Simulation summary

Crystal & System & Method & Remark & Initial-state contribution to the In 1s binding energy shift from the average over In atoms in the defect-free film [eV] & Initial-state In 1s core-level shift (CLS) from the same atom's binding energy in the pristine structure [eV] \\
\hline
amorphous InGaZnO$_4$ & In atom (bonded to 5 O; 3.43 Å from the defect) at interstitial H (charge -1; as H on metal; nearest metals Zn at 1.7 Å, Ga at 1.7 Å, Ga at 3.1 Å, In at 3.4 Å and In at 3.4 Å) & r2SCAN & not checked against measurements; a learned potential made the glass; usually not the lowest form at this charge; includes a lasting rearrangement of the glass; without the cell's charged background, about 0.2 eV higher per unit of positive charge; with the core hole its sign may differ & 0.20 & -0.07 \\